Compound	Case	Theory	Site-projected magnetic moment of the Mo (atomic spheres) at 155.66 fs [μ_B]	Site-projected magnetic moment of the Mo (atomic spheres) at 197.76 fs [μ_B]
initially clean Mo(100) surface with N at a coverage of 7.6 × 10¹⁴ cm⁻²	recoil ejection of Mo from the surface, 0 K, 0.79 nm² cell, one trajectory: Mo kicked outward along the normal with 7.991 eV, 9 Mo-Mo and 4 Mo-N bonds to the surface, 0.35 Å below the topmost atom	r2SCAN molecular dynamics	4.53	4.55